Task: estimate the HISS result for Si in place of C close to the boundary between the SiO2 film and the 4H-SiC(1-100) substrate (interface 2, 1.0 Å deep in SiC (4H polytype), site with Si coordination number 4) (remark: one site in one model; shallow levels aren't counted; its rebonding leaves an atom further out short of a bond).
Answer: stable charge with the Fermi level at the VBM of 4H-SiC 2 e and stable charge with the Fermi level at the CBM of 4H-SiC 0.00 e